Calculated properties

C-site Si near the boundary between SiO2 and polar-face 4H-SiC (in 4H-SiC, 1.1 Å from Si-face SiO2/4H-SiC(0001) interface 1, site coordinated by 4 Si) was studied in HSE06 (remark: one site in one model; shallow levels aren't counted), where its most stable defect charge state at the valence-band edge of 4H-SiC equals 1 e and its stable defect charge in the n-type limit (EF = E_CBM) of 4H-SiC equals 0.00 e.